Calculated properties

According to r2SCAN, V₅Ge₃ (space group P6₃/mcm) has a μ_0M_s of 0.17 T and a spin polarization P at the Fermi energy of 20 %.

According to r2SCAN, MgSc2S3 (space group Pnma) has a shortest Mg–S distance of 2.55 angstrom and a shortest Sc–S distance of 2.58 angstrom.

At the r2SCAN level, samarium orthovanadate (space group I4₁/a) shows a VB1–VB2 splitting of 0.00 eV.

According to r2SCAN, BaAgP₃O₉ (space group P2₁2₁2₁) has a C44 of 23.4 GPa, a C55 of 15.7 GPa and a C66 of 23.4 GPa.